Calculated properties

Crystal  Symmetry  Case  Functional  Remark  Minimum H-Cu bond distance at the defect site [angstrom]
Cu2O  Pn-3m  Cl on O's site next to interstitial H, charge -2, C1 symmetry  RPBE at r2SCAN's lattice  the structure may be metastable in r2SCAN  1.557